When neutral Pt_i in trigonal PtSeTe (P3m1) (27 atoms per supercell, pure elements as reference) is calculated with DFT-PBEsol (remark: doubtful), the formation energy is 1.64 eV.

We ran hybrid DFT (HSE06) on the (010) surface of Na3In2CoO6 (C2/m) (14.1 Å film) and found that its computed band gap is 2.90 eV.

When Ta_Te in monoclinic Cu2Na2TeO6 (C2/m) (1 out of 4) is calculated with DFT (r2SCAN), the net spin moment of the cell is 1 μB and the largest spin moment on one atom is 0.649 μB.

We ran PBE+D3(BJ) on a 2D slab of monoclinic SnTaS4 (P2/m) (1 monolayer) and found that its mean distance to the nearest neighbour is 2.493 Å, its height between the outermost atoms is 2.904 Å, its lattice constant a is 3.508 Å and its lattice constant b is 6.464 Å.

When the (100) tetragonal ordered In0.25Ga0.25Al0.5N surface (I-4) (9.2 Å slab) is calculated with SevenNet-l3i5 (machine-learned potential), the surface energy is 2.37 J/m².

When Zr2InC MAX phase (P63/mmc) is calculated with DFT (r2SCAN) (remark: doubtful: it includes the strain energy of another functional's geometry), the formation energy is -0.86 eV per atom.

We ran WC on orthorhombic AlIn2As3 (Imm2) and found that its computed smallest direct gap is 0.388 eV.

We ran DFT-PBE on tetragonal AlGaCoRu (P4mm) and found that its volume is 12.8 Å³ per atom.

We ran DFT (r2SCAN) on monoclinic Al6GaP7 (Cm) and found that its lattice constant a is 16.87 Å, its lattice constant b is 3.873 Å and its lattice constant c is 9.481 Å.

We ran PW91 on the (010) orthorhombic WZrSi surface (Ima2) (6.2 Å slab) (remark: doubtful: it includes the strain energy of another functional's geometry) and found that its surface energy is 2.82 J/m².

When orthorhombic Al7Ni (Fmmm) is calculated with PBE+rVV10L, the density of states within about 0.4 eV of the Fermi level is 0.380 states/eV per atom.

When neutral V_K in tetragonal NiKPS4 (P4_2/mnm) (28 atoms per supercell, pure elements as reference) is calculated with DFT-PBEsol, the formation energy is 3.09 eV.

When trigonal AlCuAg (P3m1) is calculated with DFT-PBEsol (remark: without LO-TO splitting), the highest zone-center phonon frequency is 296 cm⁻¹.

When the (001) tetragonal AlSc2N3 surface (I4/mmm) (6.5 Å slab) is calculated with DFT-PBE, the computed band gap is 0.80 eV.

When ScCuSi (P31m) is calculated with DFT-PBEsol, the lattice constant a is 6.334 Å and the lattice constant c is 3.916 Å.

When the (11-20) rhombohedral ordered InP0.5Sb0.5 surface (R3m) (6.6 Å slab) is calculated with DFT-PBEsol, the electron affinity is 4.60 eV.

When the (110) surface of rock-salt TiN (Fm-3m) (7.5 Å film) is calculated with MACE-MPA-0 (machine-learned potential), the surface energy is 2.58 J/m².

When the (001) surface of MgAg2 (Cmcm) (4.8 Å film) is calculated with DFT (r2SCAN) (remark: doubtful: it includes the strain energy of another functional's geometry), the surface energy is 0.84 J/m².

When cubic NiPtSi (F-43m) is calculated with PET-OMat-S (machine-learned potential), the formation energy is -0.60 eV per atom.

When Ge2Si3C3Sn2 (Cm) is calculated with DFT-PBEsol, the density of states within about 0.4 eV of the Fermi level is 0.095 states/eV per atom.

We ran DFT (r2SCAN) on a 2D slab of rhombohedral PtTe (R-3m) (number of layers: 2) and found that its work function is 4.76 eV.

We ran PBE+D3(BJ) on Cr substituting for W in 3R-WS2 (R3m) (1 in 16) (remark: doubtful) and found that its computed widest gap near the Fermi level is 0.782 eV and its computed gap between filled and empty levels is 0.782 eV. As measured, undoped WS2 (3R, R3m) has an optical gap of 2.07 eV.

We ran DFT-PBE on the (010) monoclinic SnHfO4 surface (P2_1/m) (5.2 Å slab) and found that its surface energy is 1.51 J/m².

We ran DFT (LDA) on monoclinic Nb6BC3 (C2) and found that its density of states within about 0.4 eV of the Fermi level is 0.412 states/eV per atom.